Compound; Case; Theory; Remark; ¹⁷O NMR quadrupolar coupling parameter C_Q [MHz]; Asymmetry parameter of the nuclear quadrupole interaction
amorphous InGaZnO4 of low density (5.24 g/cm³); "O atom (bonded to 1 In, 1 Ga and 1 Zn; to 2 In, 1 Ga and 1 Zn without the defect; 2.59 Å from the defect) at an O vacancy holding one H (charge +1; as H on metal; the missing O was bonded to 2 Ga and 1 Zn; nearest metals Ga at 1.7 Å, Zn at 1.8 Å, Ga at 2.8 Å, Zn at 3.4 Å and Ga at 3.7 Å)"; DFT (r2SCAN); "such values missed their lab check; a learned potential made the glass; the structure isn't a minimum in HSE06; includes a lasting rearrangement of the glass"; 5.19; 0.63